crystal; symmetry; theory; volume [Å³ per atom]
tetragonal Sr2Cu3SnGe4; #115; DFT-r2SCAN; 19.9
orthorhombic Fr2CuSb; #63; r²SCAN+rVV10; 40.8